| formula | space group | case | theory | mean density of states in a window of roughly ±0.4 eV centred on E_F [states/eV per atom] |
|---|---|---|---|---|
| tetragonal HfRuPtSi2 | I-4m2 | neutral Hf_Ru center, 45-atom cell | TASK | 0.326 |
| rhombohedral CaIr2RhAl4 | R-3m | Ru_Ir center, 25% Ru | GGA-PBEsol | 0.275 |
| monoclinic NbW2Pt2Si6 | Cm | - | HSE12s | 0.344 |
| tetragonal Y3Au2Ga | P4/mmm | Sc_Y center (next to 4 Au and 4 Ga), 1 in 12 | HLE17 | 0.835 |
| Y3NiCu2Al3 | P31m | neutral Cu-on-Y antisite, 27-atom cell | v2-sregTM | 0.689 |
| Ba3SrMg4Ag4 | Amm2 | - | LDA | 0.677 |
| Sc4Pt2Zn | R-3m | Zr substituting for Sc (11-fold site), 1 in 16 | r2SCAN+SOC | 0.624 |
| tetragonal Hf5Zn3 | P4/mmm | neutral V_Zn center (8-fold site), 32-atom cell | r2SCAN+SOC | 0.613 |
| cubic CaLaZnIn | F-43m | Ga_In center, 1 in 8 | GGA-PBEsol | 0.620 |
| Pt2Ge | P31m | W substituting for Pt (11-fold site), 1 in 18 | BEEF-vdW | 0.346 |
| monoclinic Os3Pd4 | C2/m | - | r²SCAN | 0.953 |
| YRh3Sn2 | P6mm | Sb substituting for Sn, 1 in 12 | r2SCAN+SOC | 0.301 |